DFT results

Cu2CdSiTe4 (Ama2)
functional: DFT (r2SCAN)
hole conductivity effective mass (directional harmonic mean): 0.198 m_0
median of the optical transition energies: 3.494 eV
energy difference ΔE with respect to the I4̄2m ordered configuration: 29.51 meV atom⁻¹